First-principles data

We ran PBEsol on the (110) surface of Co3MoN4 (P-43m) (no spin) and found that its surface energy is 1.39 J/m².

When V2Pd3Au (Cm) is calculated with r2SCAN, the bulk modulus K is 164 GPa.